DFT results

Q: What does HSE06 ΔSCF on r²SCAN+rVV10 geometries give for a C atom (bonded to 3 F and C; C-F 1.33 to 1.35 Å, C-C 1.54 Å) of intact adsorbed hexafluoroacetylacetone (enol) on a-HfO2 functionalized with OH at 6.7 groups/nm² (coverage 0.84 per nm²) (remark: not checked against measurements; one small patch, and a learned potential made the glass; at best metastable, as a reacted form is lower; a bond of the surface opens)?
A: The core-level C 1s binding-energy shift (relative to C bonded to 3 F and C in gaseous Hhfac, 1.34, 1.34, 1.34 and 1.52 Å from its heavy neighbours) is -1.95 eV.

Q: What does ωB97X-D3(BJ) give for gaseous Te(tBu)⁺ (triplet, cation of: (tert-butyl)tellurium)?
A: The Te-C distance (center to ligand) is 2.156 Å.

Q: What does TASK on r²SCAN geometries give for In2O3 (Ia-3) with F on 2.08% of the O sites (9.5×10²⁰ cm⁻³) (periodic array of neutral dopants, at the undoped r2SCAN lattice, no spin-orbit coupling) (remark: not checked against measurements)?
A: The shift of the valence band edge on doping (aligned at the host's cores) is -0.029 eV, the spectral weight kept by the valence band edge is 97 %, the share of the valence band edge on F is 0.0 %, the shift of the conduction band edge on doping (aligned at the host's cores) is -0.108 eV, the spectral weight kept by the conduction band edge is 99 % and the share of the conduction band edge on F is 0.4 %.

Task: estimate the HSE06 on r²SCAN+rVV10 geometries result for monoclinic (P21/c) HfO2 with Zr on 75% of the cation sites, with the dopants filling adjacent cation planes in turn, normal to the polar phase's a axis (stress-free, Zr24Hf8O64 cell) (remark: not checked against measurements).
Answer: highest filled level relative to the polar Pca21 phase's (aligned at the anions) 0.01 eV and lowest empty level relative to the polar Pca21 phase's (aligned at the anions) -0.34 eV

Q: What does RPBE//rev-vdW-DF2 give for the reaction CH2C* → CHC* + H* on Si-terminated tetragonal WSi2(112) (remark: the surface itself rearranges)?
A: The activation barrier from the adsorbed reactant is 1.09 eV.

Task: estimate the r²SCAN+rVV10 result for ZrO2 with the monoclinic P21/c structure and 9.38% cationic substitution by Ge (stress-free, one quasi-random Zr29Ge3O64 cell) (remark: the monoclinic phase is strongly distorted).
Answer: mean Born effective charge of Ge 4.35 e, mean Born effective charge of Zr 5.28 e and mean Born effective charge of O -2.59 e

Q: What does CCSD(T)//ωB97X-D3(BJ) give for the gas-phase dissociation TiCl(NMe2) → Ti(NMe2) + Cl (remark: not checked against measurements; a ground state's spin is unsure)?
A: The bond dissociation energy at 0 K is 5.24 eV.

Q: What does rev-vdW-DF2 give for the reaction Sc(CH3)Br2* + H* → ScBr2* + CH4* on Al/Sc-terminated Al3Sc(111) (remark: this method missed its lab check; the saddle is only one stage's, and another may be higher; DFT didn't follow the whole path)?
A: The activation barrier from the separately adsorbed reactants is 0.82 eV.

Q: What does HSE06 (partly with r²SCAN force constants) + T-matrix and Boltzmann transport give for Be(C) in 4H-SiC (4H polytype, quasi-cubic (k) C site, charge +4, Be relaxed off the site, like an interstitial beside a vacancy, no free-carrier scattering, 1e20 defects/cm³) (remark: the same calculation in r2SCAN missed its lab check on dopants that give free carriers; from a small supercell, whose images affect the defect strongly)?
A: The mean phonon-defect scattering rate from the mass change alone (2 THz) is 0.00079 ns⁻¹, the mean phonon-defect scattering rate from the mass change alone (3 THz) is 0.0040 ns⁻¹, the mean phonon-defect scattering rate from the mass change alone (4 THz) is 0.013 ns⁻¹, the mean phonon-defect scattering rate from the mass change alone (6 THz) is 0.071 ns⁻¹, the mean phonon-defect scattering rate from the mass change alone (8 THz) is 0.28 ns⁻¹ and the mean phonon-defect scattering rate from the mass change alone (12 THz) is 0.51 ns⁻¹.

Q: What does r²SCAN on r²SCAN+rVV10 geometries give for a Ga atom (in C2H5Ga; bonded to C, and to 3 Rh of the surface) of reacted GaEt3 (split into C2H5Ga (on Rh) and 2 × C2H5 (on Rh)) on clean Rh(111) (coverage 1.01 per nm²) (remark: other products may be lower)?
A: The Bader charge of Ga (ground state) is 0.80 e, the Bader charge of Ga (with the core hole, counting its charge) is 0.75 e and the adsorbate's gain of Bader electrons with the core hole (which overstates the charge transfer) is 1.02.

Task: estimate the RPBE//PBE0-D3(BJ) result for the gas-phase reaction AlH2Br → AlH + HBr (remark: the same calculation in ωB97M-V missed its lab check on main-group barriers; the saddle lies below the separated products).
Answer: activation enthalpy at 298 K (one step) 235.2 kJ/mol

Q: What does DFT-r2SCAN give for cubic Al [Fm-3m] (under a constant hydrostatic tension of 2 GPa, in tension along [111], other stresses relaxed, stress and strain counted from the hydrostatic state)?
A: The transverse strain (along [1-10], at 1% tensile strain) is -0.3 %, the transverse strain (along [1-10], at 2.5% tensile strain) is -0.6 %, the transverse strain (along [1-10], at 5% tensile strain) is -1.2 %, the transverse strain (along [1-10], at 7.5% tensile strain) is -1.6 %, the transverse strain (along [1-10], at 10% tensile strain) is -2.0 % and the transverse strain (along [1-10], at 12.5% tensile strain) is -2.3 %.